Formula & Symmetry & Case & Theory & Remark & Substitution energy [eV] \\
\hline
2H-MoS2 & P6_3/mmc, hexagonal & Mo-site Pd, site fraction 1/18 & r2SCAN+rVV10 & - & 5.1 \\
orthorhombic AuF2 & Cmce, orthorhombic & Au-site Cu, site fraction 1/8 & rVV10 & - & -2.0 \\
chalcopyrite MgSiAs2 & - & Si-site Te, site fraction 1/8 & PBEsol & - & 2.1 \\
cubic PtAg3 & Pm-3m, cubic & Ag-site Re, site fraction 1/24 & PBEsol & - & 1.7 \\
monoclinic InGa4Al3As8 & Pm, monoclinic & Ga-site Fe (site 4 of 4), site fraction 1/16 & BEEF-vdW & doubtful: it includes the strain energy of another functional's geometry & 1.8 \\
cubic NaPbIrH6 & F-43m, cubic & Ir-site Ni, site fraction 1/4 & r2SCAN+rVV10 & - & 2.6 \\
orthorhombic Pd3Se & Cmcm, orthorhombic & Se-site N, site fraction 1/8 & PET-OMat-S (machine-learned potential) & - & 2.5 \\
cubic SrLa2O4 & Fd-3m, cubic & La-site Ba, site fraction 1/8 & HSE06 & - & 5.2 \\
HfZrCS & P-6m2 & F substituting for S (next to 6 Hf), 1 in 8 & PBEsol & - & 0.3 \\
orthorhombic Cu3NbS2Te2 & Cmm2, orthorhombic & Te-site Bi, site fraction 1/8 & PBEsol & - & 1.7 \\
hexagonal Au2InSn3 & P-6m2, hexagonal & Au-site Zn (next to 1 Au, 1 In and 6 Sn), site fraction 1/12 & HSE06 & doubtful: it includes the strain energy of another functional's geometry & 0.3 \\
L12 NbRu3 & Pm-3m, cubic & Nb-site Mn, site fraction 1/8 & OFR2 & doubtful: it includes the strain energy of another functional's geometry & 1.2 \\
YScPd4Sn2 & R-3m & Al substituting for Sn, 1 in 8 & r²SCAN & doubtful & -0.3 \\
hexagonal Hf4ZnInC2 & P-6m2, hexagonal & In-site Ge, site fraction 1/4 & r2SCAN+SOC & doubtful: it includes the strain energy of another functional's geometry & -0.1 \\
orthorhombic BaRh3Ge2 & Imma, orthorhombic & Ge-site As, site fraction 1/12 & MACE-MPA-0 (machine-learned potential) & - & 0.2 \\
orthorhombic CaTi2O4 & Cmcm, orthorhombic & Ti-site Ni, site fraction 1/12 & HSE06 & doubtful: the cell isn't fully relaxed & 0.1 \\
orthorhombic Ba2AuIn4Ge3 & C222, orthorhombic & Ge-site Ga (4-fold site), site fraction 1/9 & PET-OMAD-S (machine-learned potential) & - & -0.2 \\
BaRh6Si4 & P-6m2 & Ge substituting for Si (9-fold site), 1 in 12 & optB88-vdW & doubtful: it includes the strain energy of another functional's geometry & 1.0 \\
TeO2 & C2/c & Fe substituting for Te, 1 in 8 & rVV10 & - & 0.5 \\
monoclinic LaYRh2Ge4 & C2/m, monoclinic & Ge-site Pb (site 2 of 3), site fraction 1/16 & PET-OMAD-S (machine-learned potential) & - & 1.2 \\
tetragonal La2PdZnAs2O2 & P-4m2, tetragonal & As-site Sn, site fraction 1/8 & r2SCAN+rVV10+SOC & - & 0.6 \\
Ti5TaAl6 & Cmmm & V substituting for Ti (next to 8 Al, 1 Ta and 3 Ti), 1 in 15 & HSE06 & - & 0.3 \\
tetragonal MnRh2S4 & I4_1/amd, tetragonal & Rh-site Pt, site fraction 1/8 & PBEsol & - & 0.8 \\
TaRhCo4 & F-43m & Mo substituting for Ta, 1 in 4 & PBEsol & - & 1.1 \\
trigonal Zr5Si3 & P-31m, trigonal & Si-site Al, site fraction 1/18 & r²SCAN & - & 1.2 \\
delta-Cr & - & substitutional Cu (12-fold site), site fraction 1/32 & PBEsol & - & 0.7 \\
Hf4BiAsP2 & P-6m2 & Ta substituting for Hf (3-fold site), 1 in 16 & PBEsol & - & 1.2 \\
V2NAs & P63/mmc & Sn substituting for V, 1 in 16 & r2SCAN+D3(BJ) & - & 5.8 \\
tetragonal Hf3Ge2 & P4/mbm, tetragonal & Hf-site Co (4-fold site), site fraction 1/18 & r²SCAN & - & 1.6 \\
CaCrF5 & C2/c & Br substituting for F (site 2 of 3), 1 in 20 & LDA & doubtful: it includes the strain energy of another functional's geometry & 3.2 \\
Ga2SiTe & I-42d & Ge substituting for Si, 1 in 8 & rev-vdW-DF2 & doubtful: it includes the strain energy of another functional's geometry & -0.1 \\
monoclinic SiSe2 & P2_1/c, monoclinic & Si-site Bi (site 1 of 2), site fraction 1/8 & vdW-DF3-opt2 & - & 1.4 \\